Computed values

| crystal | space group | case | theory | result |
|---|---|---|---|---|
| PaC | #225 | spin-orbit: if heavy | Eliashberg theory (on r2SCAN's linear response, with PBEsol's spin-orbit correction) | r2SCAN superconducting coherence length in the clean limit, including any spin-orbit correction 77 nm; r2SCAN pairing gap variation over the Fermi surface, with spin-orbit correction if any 81 %; λ_ep⟨(ħω)²⟩ in r²SCAN, including any correction for spin–orbit coupling 689 meV² |
| GeAsTe3 | #11 | - | Eliashberg theory (on r2SCAN's linear response, with PBEsol's spin-orbit correction) | r2SCAN superconducting coherence length in the clean limit, including any spin-orbit correction 56 nm; λ_ep⟨(ħω)²⟩ in r²SCAN, including any correction for spin–orbit coupling 83 meV²; ω_log 6.6 meV |